Simulation summary

clean Cu(111) surface, surface Cu atom (bonded to 9 Cu, and to N of the adsorbate; 0.1 Å above the adsorbate-free surface's top heavy atom) beside intact adsorbed SiH2(NMe2)2, coverage 1.14 per nm² | RPBE ΔSCF on r2SCAN+rVV10 geometries (remark: its lab check passed, but had no case like this) | Cu 2p3/2 core-level binding energy relative to EF (calibrated against one experimental peak) 932.59 eV | EB(Cu 2p3/2) − EB(substrate Cu 2p3/2) -0.22 eV
clean Cu2O(111) surface, surface Cu atom (bonded to O, and to O of the adsorbate; 0.5 Å below the adsorbate-free surface's top heavy atom; one of 2 alike) beside reacted 2,2,6,6-tetramethyl-3,5-heptanedione (enol) (split into C11H19O2 (on Cu) and H (on O)), coverage 0.81 per nm² | r2SCAN ΔSCF on r2SCAN+rVV10 geometries (remark: its lab check passed, but had no case like this; another termination may be more stable; the surface is metastable, as it has a lower form; includes a rearrangement of the slab; its calibration, in a metal, may not carry over; other products may be lower; less sure for a transition metal in a compound) | Cu 2p3/2 BE (vs. E_vac of the adsorbate-free surface, one-point calibration to experiment) 937.60 eV